Simulation summary

We ran r²SCAN on CaCuN [I4/mmm] and found that its volume per atom is 16 Å^3/atom.

Experiment gives InSb (zincblende, F-43m) a formation enthalpy of -30.5 kJ/mol (300 K). We ran r2SCAN+rVV10 on InSb (indium monoantimonide) [P3̄m1] and found that its formation energy per atom is -0.1 eV atom⁻¹.